TlSe-type thallium indium disulfide (No. 140) by r2SCAN -> directional harmonic mean hole mass ⟨1/mh*⟩⁻¹ 0.617 mₑ